Q: What does r²SCAN give for Pd₉In₂Sn [P3̄m1]?
A: The D_calc is 11.25 g/cm^3, the mean nearest-neighbour distance is 2.824 Å, the unit cell dimension a is 5.664 Å, the unit-cell parameter c is 6.939 Å and the average distance from the Pd site to its 12 nearest neighbors is 2.832 Å.

Task: estimate the LDA (VWN) result for NaAu₂ [Fd3̄m] (pressure: 7.5 GPa) (remark: doubtful).
Answer: DOS within ~0.2 eV of E_F 0.215 states/eV per atom

Task: estimate the PBE result for Co₃NiB₂ [Fmm2].
Answer: maximum distance from Co to its first-shell neighbors 2.686 Å

Task: estimate the LDA result for NaMoSe₃ [Pm3̄m].
Answer: ν_VRH 0.365, polycrystalline longitudinal sound velocity 4.709 km/s, transverse wave speed c_T in a polycrystalline solid 2.168 km/s and Debye temperature from elastic constants 253.3 K